Formula	Space group	Case	Theory	Remark	Result
InAl2As3	C222	P substituting for As (next to 3 Al and 1 In), 1 in 12	DFT-PBEsol	-	computed widest gap near the Fermi level 1.123 eV; computed gap between filled and empty levels 1.123 eV
MoSeTe	P63mc	sheet, 1 layer	PBE+D3(BJ)	-	hole mass (harmonic mean over directions) 0.870 m_e
GaBP2	P3m1	(11-20) surface, 5.2 Å film	HSE06@PBE	-	ionization energy 5.76 eV
ZrPtS2Se2	Pm, No. 6	two-dimensional structure, 1 layer	r2SCAN+D3(BJ)	doubtful	ionization energy 6.11 eV
LaYCl6	P-6, No. 174	-	DFT-PBEsol	-	computed widest gap near the Fermi level 4.019 eV; computed gap between filled and empty levels 4.019 eV
YIn2Cu3O6 (010)	C2/m, No. 12	15.2 Å film	MACE-MPA-0 (machine-learned potential)	-	surface energy 0.77 J/m²
TiCrC2	R-3m, No. 166	neutral Cr vacancy, 28-atom cell, from the pure elements	DFT-PBE	doubtful: it includes the strain energy of another functional's geometry	formation energy 4.54 eV
gallium monoselenide	-	neutral Se vacancy in a sheet, 36-atom cell	DFT-r2SCAN	-	electron affinity 4.59 eV